Calculated properties

monoclinic PdAgF4 (space group P2_1/c, no. 14); PBEsol+DMFT; maximum dynamically screened moment of a d shell in the paramagnetic state 1.603 μB; largest instantaneous d-shell moment m_inst 1.727 μB
MgMn2Cl6 (space group C2/m), neutral Mn vacancy, 36-atom cell; PBEsol+DMFT (remark: not the ground state); maximum dynamically screened moment of a d shell in the paramagnetic state 4.865 μB; largest instantaneous d-shell moment m_inst 4.878 μB
Ti2Co7, slab cut parallel to the (001) plane, about 12 Å thick; PBEsol+DMFT; maximum dynamically screened moment of a d shell in the paramagnetic state 0.777 μB; largest instantaneous d-shell moment m_inst 1.636 μB; quasiparticle mass enhancement 1/Z 1.922
CoNiAgCu (space group Pmm2); PBEsol+DMFT; maximum dynamically screened moment of a d shell in the paramagnetic state 1.455 μB; largest instantaneous d-shell moment m_inst 1.792 μB
orthorhombic Ni3V2O8 (space group Cmce, no. 64), Pt-on-vanadium substitution (Pt_V), 1 in 4; PBEsol+DMFT; maximum dynamically screened moment of a d shell in the paramagnetic state 1.787 μB; largest instantaneous d-shell moment m_inst 1.856 μB
orthorhombic CrAl(110) (space group Imma, no. 74), 11.0 Å film; PBEsol+DMFT; maximum dynamically screened moment of a d shell in the paramagnetic state 3.032 μB; largest instantaneous d-shell moment m_inst 3.415 μB
Gd3CoAlS7 (space group P63); PBEsol+DMFT; maximum dynamically screened moment of a d shell in the paramagnetic state 0.830 μB; largest instantaneous d-shell moment m_inst 1.484 μB
CuNi2GeO6 (space group R3), neutral O vacancy (site 2 of 2), 40-atom cell; PBEsol+DMFT; maximum dynamically screened moment of a d shell in the paramagnetic state 1.726 μB; largest instantaneous d-shell moment m_inst 1.821 μB
cubic PtAg3 (space group Pm-3m, no. 221), Fe-on-Ag substitution (FeAg), 16.7% Fe; PBEsol+DMFT; maximum dynamically screened moment of a d shell in the paramagnetic state 2.898 μB; largest instantaneous d-shell moment m_inst 2.974 μB
ZrMnPt2 (space group I4/mmm); PBEsol+DMFT; maximum dynamically screened moment of a d shell in the paramagnetic state 3.633 μB; largest instantaneous d-shell moment m_inst 3.766 μB
monoclinic NiAgRuCu2Al5 (space group Cm, no. 8); PBEsol+DMFT; maximum dynamically screened moment of a d shell in the paramagnetic state 0.064 μB; largest instantaneous d-shell moment m_inst 1.373 μB; quasiparticle mass enhancement 1/Z 1.084
Sr2IrO3, slab cut parallel to the (100) plane, about 7 Å thick (on the ordered crystal's own axes), with Cu for the outermost Ir; PBEsol+DMFT (remark: doubtful: the result may have an error that comes from the set-up or the analysis); maximum dynamically screened moment of a d shell in the paramagnetic state 0.056 μB; largest instantaneous d-shell moment m_inst 0.339 μB; quasiparticle mass enhancement 1/Z 1.020
TaRuAu (space group I4mm), (110) surface, 7.0 Å film; PBEsol+DMFT; maximum dynamically screened moment of a d shell in the paramagnetic state 0.139 μB; largest instantaneous d-shell moment m_inst 1.518 μB; quasiparticle mass enhancement 1/Z 1.099
Co2PtNiCu4 (space group P3m1); PBEsol+DMFT; maximum dynamically screened moment of a d shell in the paramagnetic state 1.260 μB; largest instantaneous d-shell moment m_inst 1.762 μB; quasiparticle mass enhancement 1/Z 3.176
rhombohedral SrNbO3 (space group R-3c, no. 167), neutral missing Sr atom (VSr), 40-atom cell; PBEsol+DMFT; maximum dynamically screened moment of a d shell in the paramagnetic state 0.130 μB; largest instantaneous d-shell moment m_inst 1.457 μB
ZnMoO4 (space group P2/c), H substituting for O (2-fold site), 1 in 16; PBEsol+DMFT; maximum dynamically screened moment of a d shell in the paramagnetic state 0.888 μB; largest instantaneous d-shell moment m_inst 1.682 μB